Computed values

underdense amorphous InGaZnO4 of density 4.75 g/cm³, O atom (bonded to 1 In and 3 Zn; 2.94 Å from the defect) at an O vacancy holding two H (charge 0; as two H on metals; the missing O was bonded to 2 In, 1 Ga and 1 Zn; nearest metals Zn at 2.0 Å, Ga at 2.4 Å, In at 2.5 Å, In at 2.5 Å and Ga at 3.3 Å) / r2SCAN (remark: such values missed their lab check; a learned potential made the glass) / ¹⁷O QCC (C_Q) -1.87 MHz / electric-field-gradient (EFG) asymmetry η 0.48